DFT results

FeNi6 [#148] by PBEsol → polycrystalline transverse sound velocity 3.394 km s⁻¹, Debye temperature from elastic constants 515.4 K
Zr6PdSn2 [#157] by LDA → average DOS within approximately ±0.4 eV of the Fermi level 1.023 states/eV per atom